Hf₂N₂Se (P6₃/mmc, no. 194), under biaxial strain of +1.6% in the (0001) plane | MS0 | mean electron effective mass 0.44 m_e
Mn₂Co₄AlGe (P4/mmm, no. 123) | r2SCAN | net magnetic moment 1.14 μB/atom
K₂ZrTaN₆ (P4/mmm, no. 123), ordered, space group P4/mmm, 33% unlike pairs | HSEsol | density of states within about 0.4 eV of the Fermi level 0.795 states/eV per atom
Tl₂LiCrH₆ (P3̄m1, no. 164) | MS2 | hole mass (harmonic mean over directions) 0.432 m_e | largest spin moment on one atom 2.579 μB